Within DFT-r2SCAN, an iodine substitutional on selenium in Sc<sub>2</sub>Se (space group P-3m1) (1 in 9) is found to have a length of lattice vector a of 3.649 angstrom, a lattice constant c of 6.033 angstrom, a mean dopant-site bond length (CN = 6) of 2.874 angstrom and a change in cell volume per atom of 1.789 %.
a (110)-oriented ZnCo<sub>3</sub> surface (space group P4/mmm) (7.1 Å film) was studied in DFT (LDA), where its magnetic moment per atom equals 1.11 μB per atom.
Within PBEsol0, Pb6S5Te (space group P-3m1) is found to have a computed largest gap near E<sub>F</sub> of 1.435 eV and a computed energy gap between occupied and unoccupied states of 1.435 eV.
A neutral cadmium-on-aluminum antisite defect in Al<sub>6</sub>Cd<sub>4</sub>O<sub>12</sub>S (space group I-43m) (46-atom cell, from the pure elements) was studied in MS1 (remark: doubtful: it includes the strain energy of another functional's geometry), where its formation energy equals 8.64 eV.
N substituting for O in CaCuO2 (space group P4/mmm) (1 in 16) was studied in DFT-r2SCAN, where its substitution energy E<sub>sub</sub> equals 4.63 eV.
Sn<sub>4</sub>Cu (space group P4/nbm) was studied in r2SCAN+SOC, where its ΔE<sub>f</sub> equals 0.14 eV atom⁻¹.
Within DFT-r2SCAN, a (11-20) film of RbTeF6 (about 8 Å thick (on the ordered crystal's own axes), with Cl for the outermost F) is found to have a vacuum work function of 6.87 eV.
Within DFT-PBEsol, InMnF3 (space group C2/m) (remark: not the ground state; doubtful: it relaxed to a cell whose proportions differ from the given one's by over 8%; without LO-TO splitting) is found to have a highest phonon wavenumber at q = 0 (without LO–TO splitting) of 365 cm-1.
A neutral Hg vacancy (next to 4 Se) in Cd2Hg2SSe3 (space group Pm) (32-atom cell, from the pure elements) was studied in OFR2 (remark: doubtful: it includes the strain energy of another functional's geometry), where its formation energy equals 2.35 eV.
Ta substituting for Ti in TiWPt2Si4 (space group P4/mmm) (1 in 4) was studied in r2SCAN+D3(BJ), where its DOS near E<sub>F</sub> (about ±0.4 eV) equals 0.435 states/eV per atom.
Within DFT-PBEsol, a (11-20)-oriented Al<sub>3</sub>Cu<sub>3</sub>Pt<sub>4</sub> surface (space group P3m1) (4.2 Å film) is found to have a vacuum work function of 4.90 eV.
Within optB86b-vdW, ruthenium dinitride (space group Pnnm) is found to have a DOS near E<sub>F</sub> (about ±0.4 eV) of 0.530 states/eV per atom.